Simulation summary

Compound & Space group & Theory & Result \\
\hline
monoclinic lithium hydrogen sulfate & P2$_1$/c, #14 & r2SCAN+rVV10 & rms displacement along one axis at 0 K (Li) 0.088 Å; rms displacement along one axis at 0 K (H) 0.131 Å; rms displacement along one axis at 0 K (S) 0.049 Å; rms displacement along one axis at 0 K (O) 0.071 Å \\
ZnSiAsP & Cc & HSE06 + SOC & undoped Seebeck coefficient (best conducting, 900 K) -88 μV/K; undoped Seebeck coefficient (second, 900 K) -232 μV/K; undoped Seebeck coefficient (third, 900 K) -172 μV/K \\
tetragonal CrGeSbO$_6$ & P4$_2$nm, #102 & r2SCAN+U & rms displacement along one axis at 0 K (Cr) 0.034 Å; rms displacement along one axis at 0 K (Ge) 0.032 Å; rms displacement along one axis at 0 K (Sb) 0.027 Å; rms displacement along one axis at 0 K (O) 0.050 Å \\
orthorhombic K$_2$CuC$_2$O$_6$ & Fdd2, #43 & r2SCAN & rms displacement along one axis at 298 K (K) 0.139 Å; rms displacement along one axis at 298 K (Cu) 0.108 Å; rms displacement along one axis at 298 K (C) 0.122 Å; rms displacement along one axis at 298 K (O) 0.148 Å \\